amorphous oxide of In and Zn in the atomic ratio 2:1, O atom (bonded to 3 In and 1 Zn; 3.51 Å from the defect) at an O vacancy with one H 2.7 Å away (charge -1; as H on metal; the missing O was bonded to 3 In and 1 Zn; the metals nearest to the vacant site are In at 1.5 Å, In at 2.1 Å, Zn at 2.2 Å, In at 2.4 Å and In at 3.7 Å) by r²SCAN (remark: not checked against measurements; a learned potential made the glass; it may ionize in a larger cell; metals trap two of the electrons, and in HSE06 such forms are almost never as stable as charge +1; without the cell's charged background, about 0.2 eV higher per unit of positive charge; with the core hole its sign may differ) -> initial-state O 1s core-level binding energy shift relative to the O average in the defect-free film 0.04 eV, initial-state O 1s core-level binding energy shift relative to the same atom in the defect-free structure -0.12 eV
a-In–Ga–Zn–O with cation ratio In:Ga:Zn = 1:2:1, O atom (bonded to 1 In, 1 Ga and 1 Zn; 3.17 Å from the defect) at an O vacancy (charge 0; the missing O was bonded to 1 In and 2 Ga; nearest metals Ga at 1.6 Å, Ga at 1.6 Å, In at 2.9 Å, Ga at 3.1 Å and Zn at 3.1 Å) by r²SCAN (remark: not checked against measurements; a learned potential made the glass; with the core hole its sign may differ) -> initial-state O 1s core-level binding energy shift relative to the O average in the defect-free film -0.06 eV, initial-state O 1s core-level binding energy shift relative to the same atom in the defect-free structure 0.05 eV
amorphous In-Ga-Zn oxide (In:Ga:Zn = 1:4:1), O atom (bonded to 2 In and 2 Ga; 3.48 Å from the defect) at interstitial H (charge -1; as a hydroxyl; nearest metals Ga at 2.3 Å, Ga at 2.5 Å, Ga at 2.5 Å, Ga at 2.9 Å and In at 3.3 Å) by r²SCAN (remark: not checked against measurements; a learned potential made the glass; metals trap two of the electrons, and in HSE06 such forms are almost never as stable as charge +1; includes a lasting rearrangement of the glass; without the cell's charged background, about 0.2 eV higher per unit of positive charge; with the core hole its sign may differ) -> initial-state O 1s core-level binding energy shift relative to the O average in the defect-free film 0.82 eV, initial-state O 1s core-level binding energy shift relative to the same atom in the defect-free structure 0.18 eV
amorphous oxide of In and Ga in the atomic ratio 1:2, O atom (neighbours Ga at 1.84 Å (which has 4 O), Ga at 1.91 Å (4 O), Ga at 1.94 Å (3 O); 2.43 Å from the defect) at an O vacancy (charge 0; the missing O was bonded to 2 In and 1 Ga; nearest metals Ga at 1.4 Å, In at 2.1 Å, In at 2.5 Å, Ga at 2.9 Å and Ga at 3.3 Å) by r²SCAN (remark: not checked against measurements; a learned potential made the glass; with the core hole its sign may differ) -> initial-state O 1s core-level binding energy shift relative to the O average in the defect-free film 0.32 eV, initial-state O 1s core-level binding energy shift relative to the same atom in the defect-free structure 0.60 eV
amorphous In-Ga-Zn oxide (In:Ga:Zn = 2:1:3), O atom (bonded to 1 In, 1 Ga and 1 Zn; 2.88 Å from the defect) at interstitial H (charge -1; as H on metal; nearest metals Ga at 1.6 Å, In at 1.9 Å, Zn at 2.7 Å, Zn at 3.0 Å and Ga at 3.2 Å) by r²SCAN (remark: not checked against measurements; a learned potential made the glass; usually not the lowest form at this charge; without the cell's charged background, about 0.2 eV higher per unit of positive charge; with the core hole its sign may differ) -> initial-state O 1s core-level binding energy shift relative to the O average in the defect-free film -0.10 eV, initial-state O 1s core-level binding energy shift relative to the same atom in the defect-free structure -0.16 eV
amorphous oxide of In and Ga in the atomic ratio 2:1, O atom (bonded to 3 In and 2 Ga; 3.36 Å from the defect) at an O vacancy (charge 0; the missing O was bonded to 2 In and 2 Ga; nearest metals Ga at 1.6 Å, Ga at 1.7 Å, In at 2.6 Å, In at 2.8 Å and Ga at 3.4 Å) by r²SCAN (remark: not checked against measurements; a learned potential made the glass; includes a lasting rearrangement of the glass; with the core hole its sign may differ) -> initial-state O 1s core-level binding energy shift relative to the O average in the defect-free film 0.24 eV, initial-state O 1s core-level binding energy shift relative to the same atom in the defect-free structure 0.12 eV
amorphous oxide of In and Ga in the atomic ratio 1:5, O atom (bonded to 3 Ga; 2.76 Å from the defect) at an O vacancy with two H 4.2 and 7.2 Å away (charge +2; as one H on metal and a hydroxyl; the missing O was bonded to 3 Ga; the metals nearest to the vacant site are Ga at 1.9 Å, Ga at 2.2 Å, Ga at 2.3 Å, Ga at 3.0 Å and Ga at 3.0 Å) by r²SCAN (remark: not checked against measurements; a learned potential made the glass; without the cell's charged background, about 0.2 eV higher per unit of positive charge; with the core hole its sign may differ) -> initial-state O 1s core-level binding energy shift relative to the O average in the defect-free film 0.16 eV, initial-state O 1s core-level binding energy shift relative to the same atom in the defect-free structure 0.21 eV
amorphous oxide of Ga and Zn in the atomic ratio 1:1, O atom (bonded to 1 Ga and 3 Zn; 2.95 Å from the defect) at an O vacancy holding one H (charge +1; as H on metal; the missing O was bonded to 2 Ga and 1 Zn; nearest metals Ga at 1.5 Å, Ga at 2.1 Å, Zn at 2.3 Å, Ga at 3.3 Å and Ga at 3.4 Å) by r²SCAN (remark: not checked against measurements; a learned potential made the glass; without the cell's charged background, about 0.2 eV higher per unit of positive charge; with the core hole its sign may differ) -> initial-state O 1s core-level binding energy shift relative to the O average in the defect-free film 0.67 eV, initial-state O 1s core-level binding energy shift relative to the same atom in the defect-free structure 0.09 eV
amorphous In-Zn oxide (In:Zn = 1:5), O atom (bonded to 2 In and 2 Zn; 3.59 Å from the defect) at an O vacancy holding one H (charge +1; as H on metal; the missing O was bonded to 1 In and 3 Zn; nearest metals In at 2.0 Å, Zn at 2.1 Å, Zn at 2.3 Å, Zn at 3.1 Å and Zn at 3.2 Å) by r²SCAN (remark: not checked against measurements; a learned potential made the glass; without the cell's charged background, about 0.2 eV higher per unit of positive charge; with the core hole its sign may differ) -> initial-state O 1s core-level binding energy shift relative to the O average in the defect-free film -0.08 eV, initial-state O 1s core-level binding energy shift relative to the same atom in the defect-free structure -0.10 eV
amorphous oxide of In and Ga in the atomic ratio 3:1, O atom (bonded to 1 In and 3 Ga; 3.37 Å from the defect) at an O vacancy holding one H (charge +1; as H on metal; the missing O was bonded to 3 In and 1 Ga; nearest metals In at 2.0 Å, In at 2.1 Å, Ga at 2.1 Å, In at 2.7 Å and Ga at 3.7 Å) by r²SCAN (remark: not checked against measurements; a learned potential made the glass; without the cell's charged background, about 0.2 eV higher per unit of positive charge; with the core hole its sign may differ) -> initial-state O 1s core-level binding energy shift relative to the O average in the defect-free film 0.03 eV, initial-state O 1s core-level binding energy shift relative to the same atom in the defect-free structure 0.07 eV
amorphous In-Ga-Zn oxide (In:Ga:Zn = 5:1:3), O atom (bonded to 1 In, 1 Ga and 2 Zn; 2.88 Å from the defect) at interstitial H (charge -1; as H on metal; nearest metals In at 1.8 Å, In at 2.0 Å, Zn at 2.5 Å, Zn at 2.7 Å and In at 2.9 Å) by r²SCAN (remark: not checked against measurements; a learned potential made the glass; usually not the lowest form at this charge; without the cell's charged background, about 0.2 eV higher per unit of positive charge; with the core hole its sign may differ) -> initial-state O 1s core-level binding energy shift relative to the O average in the defect-free film -0.06 eV, initial-state O 1s core-level binding energy shift relative to the same atom in the defect-free structure -0.08 eV
a-In–Ga–Zn–O with cation ratio In:Ga:Zn = 4:1:1, O atom (bonded to 4 In; 3.69 Å from the defect) at an O vacancy (charge +2; the missing O was bonded to 2 In and 1 Ga; nearest metals In at 2.0 Å, Ga at 2.1 Å, In at 2.7 Å, Zn at 3.1 Å and Ga at 3.1 Å) by r²SCAN (remark: not checked against measurements; a learned potential made the glass; without the cell's charged background, about 0.2 eV higher per unit of positive charge; with the core hole its sign may differ) -> initial-state O 1s core-level binding energy shift relative to the O average in the defect-free film -0.03 eV, initial-state O 1s core-level binding energy shift relative to the same atom in the defect-free structure -0.07 eV